Computed values

Q: What does r2SCAN give for V2WFe4Ga (Pmmm, No. 47) (remark: doubtful: the cell and its end members may not have kept one structure)?
A: The mixing enthalpy with respect to Pmmm V3Fe4Ga and Pmmm W3Fe4Ga is -4.140 meV per atom.